Computed values

Hf5O2N5 in #12, neutral vacant nitrogen site (VN) / DFT-r2SCAN / vacancy-induced Δμ_tot: 0.00 μ_B
Sc4ZnGa3 in #38 / DFT-r2SCAN / mean atomic volume: 19.4 Å³ per atom
NaHf2N3 in #63, neutral vacant nitrogen site (VN) / DFT-r2SCAN / vacancy-induced Δμ_tot: 0.00 μ_B
Sr2OI2 in #72 / DFT-r2SCAN / density: 4.60 g/cm3 / E_compound − E_competing phases: -18 meV atom⁻¹ / cohesive energy of the solid: 4.19 eV per atom